DFT results

With HSE06-D3(BJ)//r2SCAN+rVV10, we obtain for the reaction O-H* + Hf(OiPr)4 → O-Hf(OiPr)3* + iPrOH (Hf(OiPr)4 = tetraisopropoxohafnium) on methylated amorphous SiO2 (a model of SiOCH), with 2.8 Si-CH3 and 1.4 OH per nm² (1.45 nm² cell) (remark: r2SCAN+rVV10 missed its lab check on barriers; one patch of a glass that a learned potential made; the slab may have a lower form) an activation barrier (from the adsorbed state) of 0.24 eV and a transition-state energy (relative to the separated reactants) of -1.25 eV.

With HSE06-D3(BJ)//r2SCAN+rVV10, we obtain for the reaction Si2H6(g) + H* → SiH3* + SiH4(g) (exchange with a surface group; the molecule's Si atom gives one of its own H atoms to the leaving group, and takes the surface's) at a surface Si atom that is rebonded to a step on stepped Si(001)-2x1:H surface, SB steps, rebonded edge structure (A = 4.73 nm² per surface cell) (remark: not checked against measurements) an activation barrier (from the adsorbed state) of 1.88 eV, a transition-state energy (relative to the separated reactants) of 1.31 eV, a reverse barrier (from the adsorbed products) of 1.98 eV and an overall barrier (largest rise from any state to a later one, desorption included) of 1.88 eV.